Relaxed structures from a DFT study of the reaction H(g) + F* → HF(g) (abstraction by a radical) at a surface Ge atom on F-covered Ge(111)

They can include metastable forms and reference structures, such as a clean host or a free molecule. Learned potentials proposed many of the starting structures, and made any amorphous part.

A slab (F8Ge72H9, net moment 1 μB), relaxed in r2SCAN+rVV10 with the first 27 atoms held:
89
Lattice="12.0007 0 0 -6.0004 10.3929 0 0 0 30" pbc="T T F"
H 0 0 6
H 4 0 6
H 8.001 0 6
H -2 3.464 6
H 2 3.464 6
H 6 3.464 6
H -4 6.929 6
H 0 6.929 6
H 4 6.929 6
Ge 0 0 7.54
Ge 4 0 7.54
Ge 8.001 0 7.54
Ge -2 3.464 7.54
Ge 2 3.464 7.54
Ge 6 3.464 7.54
Ge -4 6.929 7.54
Ge 0 6.929 7.54
Ge 4 6.929 7.54
Ge 0 2.31 8.356
Ge 4 2.31 8.356
Ge 8.001 2.31 8.356
Ge -2 5.774 8.356
Ge 2 5.774 8.356
Ge 6 5.774 8.356
Ge -4 9.238 8.356
Ge 0 9.238 8.356
Ge 4 9.238 8.356
Ge 0.003 2.308 10.794
Ge 4.003 2.308 10.793
Ge 8.003 2.308 10.794
Ge -1.998 5.773 10.794
Ge 2.003 5.773 10.794
Ge 6.003 5.773 10.793
Ge -3.998 9.237 10.792
Ge 0.002 9.237 10.794
Ge 4.003 9.237 10.794
Ge 2.004 1.153 11.611
Ge 6.004 1.152 11.61
Ge 10.005 1.153 11.61
Ge 0.004 4.617 11.609
Ge 4.005 4.617 11.609
Ge 8.005 4.617 11.61
Ge -1.997 8.081 11.611
Ge 2.004 8.081 11.609
Ge 6.005 8.081 11.611
Ge 2.007 1.154 14.057
Ge 6.007 1.151 14.055
Ge 10.008 1.151 14.056
Ge 0.007 4.616 14.055
Ge 4.006 4.616 14.055
Ge 8.007 4.616 14.056
Ge -1.992 8.079 14.059
Ge 2.007 8.079 14.055
Ge 6.006 8.079 14.059
Ge -1.992 3.46 14.876
Ge 2.009 3.467 14.878
Ge 6.008 3.46 14.875
Ge -3.991 6.925 14.879
Ge 0.014 6.921 14.878
Ge 4.004 6.921 14.879
Ge -5.991 10.388 14.876
Ge -1.993 10.388 14.876
Ge 2.008 10.388 14.875
Ge -1.989 3.459 17.326
Ge 2.01 3.499 17.336
Ge 6.01 3.46 17.325
Ge -3.99 6.922 17.33
Ge 0.047 6.903 17.335
Ge 3.972 6.902 17.336
Ge -5.992 10.387 17.327
Ge -1.989 10.388 17.327
Ge 2.01 10.388 17.326
Ge 0.021 2.309 18.06
Ge 4.002 2.31 18.06
Ge 8.012 2.304 18.068
Ge -1.976 5.773 18.06
Ge 5.999 5.773 18.06
Ge -3.989 9.232 18.068
Ge 0.013 9.221 18.06
Ge 4.01 9.219 18.059
Ge 2.01 5.766 18.213
F 0.027 2.323 19.798
F 4.003 2.324 19.798
F 8.013 2.303 19.804
F -1.956 5.768 19.799
F 5.987 5.766 19.799
F -3.986 9.233 19.804
F 0.026 9.208 19.798
F 4.002 9.206 19.797
